When trigonal La2AgIn3 in #156 is calculated with DFT (r2SCAN), the adsorption energy of H by r2SCAN is -0.729 eV, the adsorption energy of CO by r2SCAN is -1.71 eV and the adsorption energy of H less that of CO by r2SCAN is 0.98 eV.
We ran DFT (r2SCAN) on a (01-12) slab of rhombohedral platinum monoboride in #166 and found that its adsorption energy of H by r2SCAN is -0.54 eV, its adsorption energy of OOH by r2SCAN is 2.445 eV and its adsorption energy of H less that of OOH by r2SCAN is -2.98 eV.
When a (112) slab of tetragonal LiAg3 in #139 is calculated with DFT (r2SCAN), the adsorption energy of H by r2SCAN is -0.06 eV, the adsorption energy of S by r2SCAN is -1.09 eV and the adsorption energy of H less that of S by r2SCAN is 1.02 eV.
We ran DFT (r2SCAN) on a (110) slab of tetragonal manganese distannide in #140 and found that its adsorption energy of H by r2SCAN is -0.18 eV, its adsorption energy of Cl by r2SCAN is -1.23 eV and its adsorption energy of H less that of Cl by r2SCAN is 1.05 eV.
We ran DFT (r2SCAN) on the (110) surface of BaCuSn2 in Cmcm and found that its adsorption energy of H by r2SCAN is -0.13 eV, its adsorption energy of S by r2SCAN is -1.79 eV and its adsorption energy of H less that of S by r2SCAN is 1.67 eV.
When the (211) surface of Ba4Pd3 in I-43d is calculated with DFT (r2SCAN), the adsorption energy of H by r2SCAN is -0.485 eV, the adsorption energy of CO by r2SCAN is -1.48 eV and the adsorption energy of H less that of CO by r2SCAN is 1.00 eV.
When a (103) slab of tetragonal DyCu2Si2 in #139 (slab: large) is calculated with DFT (r2SCAN), the adsorption energy of H by r2SCAN is -0.313 eV, the adsorption energy of CO by r2SCAN is -0.93 eV and the adsorption energy of H less that of CO by r2SCAN is 0.61 eV.
When a (001) slab of tetragonal Ho2MoC2 in #136 is calculated with DFT (r2SCAN), the adsorption energy of H by r2SCAN is -1.23 eV, the adsorption energy of OH by r2SCAN is -2.884 eV and the adsorption energy of H less that of OH by r2SCAN is 1.65 eV.